DFT results

1. Cu5AgPt4, slab model of the (101) surface, approximately 8 Å in thickness, {501}-oriented with respect to the parent tetragonal axes: HSE06 calculated band gap 0.00 eV